Calculated properties

Calculations on perovskite SrTiO3 with 1 Ti for Sr and 1 Sr vacancy in 4 formula units (lowest arrangement found, stress-free, space group P1, pseudocubic axes a ≤ b ≤ c, single domain at 0 K and fixed strain) with DFT-LDA (remark: the same calculation in r2SCAN+rVV10 missed its lab check; omits the quantum motion that keeps real SrTiO3 non-polar) yield a permittivity between fields of ±1 MV/cm (along b) of 35.2, a polarization induced by 1 MV/cm (along b, in the stiffer sense) of 3.01 μC/cm², an energy density stored at 1 MV/cm (along b, in the stiffer sense) of 1.49 J/cm³, a polarization induced by 1 MV/cm (along b, in the softer sense) of 3.04 μC/cm² and an energy density stored at 1 MV/cm (along b, in the softer sense) of 1.52 J/cm³.

Calculations on anatase TiO2 with 1 Ti replaced by Te in a supercell of 16 formula units (stress-free, space group P-4m2, the ideal anatase cell's axes a ≤ b, single domain at 0 K and fixed strain) with DFT-LDA (remark: the same calculation in r2SCAN+rVV10 missed its lab check; functionals give different space groups; the gap is narrow, which makes responses unsure) yield a permittivity between fields of ±1 MV/cm (along b) of 64.2, a polarization induced by 1 MV/cm (along b) of 5.60 μC/cm² and an energy density stored at 1 MV/cm (along b) of 2.78 J/cm³.

Calculations on a rutile TiO2 supercell (8 formula units) with 2 Sc and 1 W substituting for Ti atoms (lowest arrangement found, stress-free, space group Imm2, the ideal rutile cell's axes a ≤ b, single domain at 0 K and fixed strain) with r2SCAN+rVV10 with PBEsol's Born charges and ε∞ (remark: this method missed its lab check; the cell is polar, so this may be a frozen ferroelectric's response; undoped rutile TiO2 comes out much too soft) yield a permittivity between fields of ±1 MV/cm (along c) of 110, a polarization induced by 1 MV/cm (along c) of 9.63 μC/cm² and an energy density stored at 1 MV/cm (along c) of 4.71 J/cm³.

Calculations on the rutile phase of TiO2 ((101) film at +2% biaxial strain, space group P1, the ideal rutile cell's axes, single domain at 0 K and fixed strain) with DFT (PBEsol) (remark: the same calculation in r2SCAN+rVV10 missed its lab check; seems to include a switch that may be irreversible; undoped rutile TiO2 comes out much too soft) yield a permittivity between fields of ±1 MV/cm (normal to the film) of 425, a polarization induced by 1 MV/cm (normal to the film, in the stiffer sense) of 37.44 μC/cm² and an energy density stored at 1 MV/cm (normal to the film, in the stiffer sense) of 14.67 J/cm³.

Calculations on In-substituted anatase TiO2 with 2 In on the Ti sublattice and 1 vacancy on the O sublattice per 16 f.u. (lowest arrangement found, stress-free, space group Pm, the ideal anatase cell's axes a ≤ b, single domain at 0 K and fixed strain) with r2SCAN+rVV10 with PBEsol's Born charges and ε∞ (remark: this method missed its lab check) yield a permittivity between fields of ±1 MV/cm (along b) of 62.7, a polarization induced by 1 MV/cm (along b) of 5.46 μC/cm² and an energy density stored at 1 MV/cm (along b) of 2.63 J/cm³.

Calculations on RP Sr3Ti2O7 ((001) film at -2% biaxial strain, space group Ccce, the ideal Ruddlesden-Popper cell's axes a ≤ b, single domain at 0 K and fixed strain) with DFT (PBEsol) (remark: the same calculation in r2SCAN+rVV10 missed its lab check) yield a permittivity between fields of ±1 MV/cm (normal to the film) of 36.0, a polarization induced by 1 MV/cm (normal to the film) of 3.10 μC/cm² and an energy density stored at 1 MV/cm (normal to the film) of 1.55 J/cm³.

Calculations on SrTiO3 perovskite ((111) film at +2% biaxial strain, space group Cc, pseudocubic axes a ≤ b ≤ c, single domain at 0 K and fixed strain) with DFT (PBEsol) (remark: the same calculation in r2SCAN+rVV10 missed its lab check; functionals give different space groups; seems to include a switch that may be irreversible; the cell is polar, so this may be a frozen ferroelectric's response; omits the quantum motion that keeps real SrTiO3 non-polar) yield a permittivity between fields of ±1 MV/cm (normal to the film) of 298, a polarization induced by 1 MV/cm (normal to the film, in the stiffer sense) of 24.40 μC/cm² and an energy density stored at 1 MV/cm (normal to the film, in the stiffer sense) of 4.72 J/cm³.

Calculations on anatase TiO2:In,Li (2 In replacing Ti, 2 interstitial Li, 8-formula-unit cell) (lowest arrangement found, stress-free, space group P1, the ideal anatase cell's axes a ≤ b, single domain at 0 K and fixed strain) with r2SCAN+rVV10 with PBEsol's Born charges and ε∞ (remark: this method missed its lab check) yield a permittivity between fields of ±1 MV/cm (along a) of 36.6, a polarization induced by 1 MV/cm (along a, in the stiffer sense) of 3.13 μC/cm², an energy density stored at 1 MV/cm (along a, in the stiffer sense) of 1.56 J/cm³, a polarization induced by 1 MV/cm (along a, in the softer sense) of 3.18 μC/cm² and an energy density stored at 1 MV/cm (along a, in the softer sense) of 1.58 J/cm³.

Calculations on (Al, Sb) co-doped anatase TiO2 (1 Al_Ti + 1 Sb_Ti in 8 f.u.) (lowest arrangement found, stress-free, space group P-42m, the ideal anatase cell's axes a ≤ b, single domain at 0 K and fixed strain) with DFT-LDA (remark: the same calculation in r2SCAN+rVV10 missed its lab check) yield a permittivity between fields of ±1 MV/cm (along b) of 34.6, a polarization induced by 1 MV/cm (along b) of 2.97 μC/cm² and an energy density stored at 1 MV/cm (along b) of 1.48 J/cm³.

With DFT (PBEsol), we obtain for a coherent rutile TiO2/GeO2 multilayer with periodic (001) stacking (3 and 3 cation planes in turn, stress-free, space group Amm2, the ideal rutile cell's axes a ≤ b, single domain at 0 K and fixed strain) (remark: the same calculation in r2SCAN+rVV10 missed its lab check; the cell is polar, so this may be a frozen ferroelectric's response; undoped rutile TiO2 comes out much too soft) a permittivity between fields of ±1 MV/cm (normal to the layers) of 26.9, a polarization induced by 1 MV/cm (normal to the layers) of 2.29 μC/cm² and an energy density stored at 1 MV/cm (normal to the layers) of 1.14 J/cm³.

With r2SCAN+rVV10 with PBEsol's Born charges and ε∞, we obtain for KNbO3 perovskite (stress-free, space group R3m, pseudocubic axes a ≤ b ≤ c, single domain at 0 K and fixed strain) (remark: this method missed its lab check; the cell is polar, so this may be a frozen ferroelectric's response; one mode may be slightly unstable) a permittivity between fields of ±1 MV/cm (along c) of 44.7, a polarization induced by 1 MV/cm (along c, in the stiffer sense) of 3.20 μC/cm², an energy density stored at 1 MV/cm (along c, in the stiffer sense) of 1.53 J/cm³, a polarization induced by 1 MV/cm (along c, in the softer sense) of 4.55 μC/cm² and an energy density stored at 1 MV/cm (along c, in the softer sense) of 2.45 J/cm³.

With DFT (PBEsol), we obtain for perovskite BaTiO3 ((110) film at 0% biaxial strain, space group R3m, pseudocubic axes a ≤ b, single domain at 0 K and fixed strain) (remark: the same calculation in r2SCAN+rVV10 missed its lab check; the cell is polar, so this may be a frozen ferroelectric's response) a permittivity between fields of ±1 MV/cm (normal to the film) of 44.8, a polarization induced by 1 MV/cm (normal to the film, in the stiffer sense) of 3.45 μC/cm² and an energy density stored at 1 MV/cm (normal to the film, in the stiffer sense) of 1.66 J/cm³.